Calculated properties

1. LuSbS (space group I4/mmm, No. 139): mBEEF formation energy from the elements -1.3 eV/atom
2. KAg<sub>2</sub>PO<sub>3</sub>S (space group Cm, No. 8): SevenNet-l3i5 (machine-learned potential) formation energy from the elements -1.3 eV/atom
3. MgTiRhIn (space group F-43m, No. 216): PET-OMAD-S+D3(BJ) (machine-learned potential) formation energy from the elements -0.4 eV/atom
4. Na<sub>2</sub>PtS<sub>2</sub> (space group Immm, No. 71): DFT (LDA) formation energy from the elements -0.9 eV/atom
5. SnSi5 (space group P2/m): DFT (LDA) formation energy from the elements 0.1 eV/atom
6. ordered CdS<sub>0.2</sub>Se<sub>0.8</sub> (space group I-4, No. 82): WC (remark: doubtful: it includes the strain energy of another functional's geometry) formation energy from the elements -0.6 eV/atom
7. HfTaCu (space group P4/mmm): BEEF-vdW formation energy from the elements 0.0 eV/atom
8. Ag<sub>2</sub>Cu<sub>3</sub>Al<sub>2</sub> (space group C2/m, No. 12): DFT (r2SCAN) formation energy from the elements -0.1 eV/atom
9. Pb<sub>2</sub>Sn<sub>2</sub>SeTe<sub>3</sub> (space group R3m, No. 160): DFT (r2SCAN) formation energy from the elements -0.4 eV/atom
10. Na<sub>2</sub>AcLuSe<sub>4</sub> (space group P2/m, No. 10): DFT (r2SCAN) formation energy from the elements -1.9 eV/atom
11. HfMoB4 (space group Immm): optB86b-vdW formation energy from the elements -0.7 eV/atom
12. VNi (space group Pm-3m, No. 221): DFT (LDA) (remark: doubtful) formation energy from the elements 0.0 eV/atom